With WC, we obtain for In substituting for Sn in D019 Ti3Sn (P63/mmc) (1 in 6) a density of states N(E) averaged over approximately EF ± 0.4 eV of 1.250 states/eV per atom.

With HSEsol, we obtain for UBi2O6 (11-20) (P-3m1) (7.7 Å slab) a computed band gap of 3.00 eV.